Calculated properties

With r²SCAN, we obtain for triclinic Ba$_{4}$Pt$_{3}$O$_{9}$ (barium platinum oxide) (space group P1, No. 1) a d$_{NN}$(Pt–O) of 1.98 Å and a d$_{NN}$(Ba–O) of 2.54 Å.